wurtzite CoO(0001) with 5.7 bridging OH per nm² (a model of cobalt's native oxide), carrying the product of Ru(tmm)(CO)3 → C7H5O3Ru* + H* (by C-H scission, and then H2O leaves to the gas, taking the surface's OH with it), H2 adsorbed, 1.40 nm² periodic slab model by r2SCAN+rVV10 (remark: the precursor's own reaction is doubtful) → shortest adsorbate–surface H–Co distance (H of the adsorbate, Co of the surface) 2.89 Å, net Bader charge on the adsorbed molecule -0.01 e
pristine Co(0001), (2,4-dimethylpentadienyl)(ethylcyclopentadienyl)ruthenium adsorbed, 0.84 nm² periodic slab model by r2SCAN+rVV10 (remark: a lower, reacted state exists) → shortest adsorbate–surface H–Co distance (H of the adsorbate, Co of the surface) 2.11 Å, maximum relative elongation of the molecule's Ru–C bonds on adsorption 3 %, net Bader charge on the adsorbed molecule 0.00 e